{"formula": "wurtzite zinc oxide", "sg": "No. 186", "case": "C_O center, q = +4, C relaxed off-site to a vacancy–interstitial-like geometry, no electron–phonon scattering, defect density 1e20 cm⁻³, isotropic average", "xc": "r²SCAN + T-matrix and Boltzmann transport", "remark": "this method missed its lab check on dopants that give free carriers; rough, as an atom is too loosely held to be harmonic", "lattice thermal conductivity at room temperature with defect scattering from the mass difference only [W/(m·K)]": 48.0}
{"formula": "m-hafnium oxide", "case": "Er_Hf center, defect charge -1, excluding free-carrier scattering, n_def = 1×10²⁰ cm⁻³, cell with a < b < c", "xc": "PBEsol (partly with r²SCAN force constants) + T-matrix and Boltzmann transport", "remark": "the same calculation in r2SCAN missed its lab check on dopants that give free carriers; the defect's scattering is probably a little low; the host's anharmonic force constants fit less well than usual", "κL along a at room temperature [W/(m·K)]": 12.7, "phonon thermal conductivity in the b direction at room temperature [W/(m·K)]": 14.6, "lattice thermal conductivity perpendicular to the ab plane at room temperature [W/(m·K)]": 10.9}
{"formula": "4H-silicon carbide", "case": "Cd_Si center, 4H, Si(h) site, charge state +1, 3 unpaired electrons, free-carrier scattering neglected, defect concentration 1×10²⁰ cm⁻³, directionally averaged", "xc": "r²SCAN + T-matrix and Boltzmann transport", "remark": "this method missed its lab check on dopants that give free carriers; leaves out scattering by the defect's spin or reorientation", "lattice thermal conductivity at room temperature with defect scattering from the mass difference only [W/(m·K)]": 174}
{"formula": "alpha-Al2O3", "sg": "R-3c", "case": "interstitial P, charge -1, no free-carrier scattering, 1e20 defects/cm³, averaged over directions", "xc": "PBEsol (partly with r²SCAN force constants) + T-matrix and Boltzmann transport", "remark": "the same calculation in r2SCAN missed its lab check on dopants that give free carriers; the defect's scattering is probably a little low", "lattice thermal conductivity at room temperature with a boundary scattering length of 20 nm [W/(m·K)]": 9.15, "lattice thermal conductivity at room temperature with a boundary scattering length of 100 nm [W/(m·K)]": 13.3, "lattice thermal conductivity at room temperature with a boundary scattering length of 1000 nm [W/(m·K)]": 19.0}
{"formula": "indium gallium zinc oxide", "sg": "No. 160", "case": "Sb_Ga center, ordered host, 1×10²⁰ defects per cm³ in charge state +2, excluding free-carrier scattering", "xc": "PBEsol (partly with r²SCAN force constants) + T-matrix and Boltzmann transport", "remark": "the same calculation in r2SCAN missed its lab check on dopants that give free carriers; the defect's scattering is probably a little low; the real, disordered material conducts heat much less well", "lattice thermal conductivity along the c axis at room temperature [W/(m·K)]": 15.6}